{"compound": "CrSi2 (chromium disilicide)", "space_group": "Fddd, #70", "system": "(001)-oriented surface, 10.5 Å slab", "method": "r2SCAN", "work function φ [eV]": 4.2, "measured": "CrSi2 (C40, P6222): work function 3.9 eV"}
{"compound": "L12 AlPt3", "system": "point defect Pd(Pt), site fraction 1/24", "method": "PBEsol", "energy of substitution [eV]": 0.1}
{"compound": "Ga5In2Sb7", "space_group": "P1, #1", "system": "neutral point defect Ga(In) (site 1 of 2), 28 atoms per supercell", "method": "revM06", "calculated largest eigenvalue gap in the neighborhood of the Fermi level [eV]": 1.841, "calculated energy of the lowest unoccupied state relative to the highest occupied state [eV]": 1.841}
{"compound": "AsBa2BiHg", "space_group": "Cc, #9", "system": "neutral point defect V(As), pure-element reservoirs, 30-atom supercell", "method": "PBEsol", "remark": "doubtful", "defect formation enthalpy ΔH_f [eV]": 1.4}
{"compound": "ordered In0.5Ga0.5As", "space_group": "R-3m, #166", "system": "point defect Si(Ga), site fraction 1/7", "method": "PET-OMat-S (machine-learned potential)", "energy of substitution [eV]": 0.2}
{"compound": "ordered Ti2ZnAl0.5Ga2.5", "space_group": "Cm, #8", "method": "PET-OMAD-S (machine-learned potential)", "atomic volume [A^3/atom]": 15}
{"compound": "CdCuNaS2", "space_group": "P3m1, #156", "system": "point defect Ag(Cd), site fraction 1/9", "method": "optB88-vdW", "remark": "doubtful: it includes the strain energy of another functional's geometry", "energy of substitution [eV]": 0.7}
{"compound": "Ga2TiZr2 (100)", "space_group": "P4/mbm, #127", "system": "10.5 Å slab", "method": "HISS", "work function φ [eV]": 3.9}
{"compound": "O4VZn2", "space_group": "Imma, #74", "system": "point defect Au(Zn) (4-fold site), site fraction 1/8", "method": "HSE06", "calculated largest eigenvalue gap in the neighborhood of the Fermi level [eV]": 1.257, "calculated energy of the lowest unoccupied state relative to the highest occupied state [eV]": 0.753, "cell spin magnetic moment [Bohr magnetons]": 3, "highest spin magnetic moment among all atomic sites [Bohr magnetons]": 0.835}
{"compound": "Fe3Pt", "space_group": "Pm-3n, #223", "method": "r²SCAN+rVV10", "N(E) within ~0.4 eV of E_F [states/eV per atom]": 0.499, "electron spin polarization in an energy window around E_F [%]": -46.62, "highest spin magnetic moment among all atomic sites [Bohr magnetons]": 3.075, "measured": "Fe3Pt (Cu3Au type, Pm-3m): ordered moment 2.7 μB (for Fe, 4.2 K, atomically ordered)"}
{"compound": "Br4KPdRb", "space_group": "Pmmm, #47", "system": "point defect Ba(Rb), site fraction 1/8", "method": "AM05", "energy of substitution [eV]": -2.0}
{"compound": "MoNb3Ru (001)", "space_group": "Cmcm, #63", "system": "9.0 Å slab", "method": "r²SCAN+SOC", "work function φ [eV]": 4.4}
{"compound": "Ca2LaRh (110)", "space_group": "Cmcm, #63", "system": "7.5 Å slab", "method": "r2SCAN", "mean distance to the closest neighbouring atom [Å]": 2.682, "distance between the top and bottom atomic planes of the slab [Å]": 6.950, "smallest interatomic separation [Å]": 2.347}
{"compound": "L12 Fe3Ga", "system": "point defect In(Ga), site fraction 1/8", "method": "TM", "N(E) within ~0.4 eV of E_F [states/eV per atom]": 0.564, "electron spin polarization in an energy window around E_F [%]": -34.51, "cell spin magnetic moment [Bohr magnetons]": 56.33, "highest spin magnetic moment among all atomic sites [Bohr magnetons]": 2.409}
{"compound": "HNiOF", "space_group": "R3m", "system": "neutral H vacancy, 28-atom cell", "method": "PBEsol+DMFT", "maximum dynamically screened moment of a d shell in the paramagnetic state [Bohr magnetons]": 1.901, "largest instantaneous d-shell moment m_inst [Bohr magnetons]": 1.927}
{"compound": "SrHOCl", "space_group": "P63mc", "system": "(11-20) surface, 8.2 Å film", "method": "AM05", "calculated electronic band gap [eV]": 4.7}